r²SCAN predicts that V₂AlZn₂ (P1) (remark: doubtful: the cell and its end members may not have kept one structure) has a mixing energy relative to V₂Al₃ and V₂Zn₃ in the C2/m structure of 29.18 meV per atom.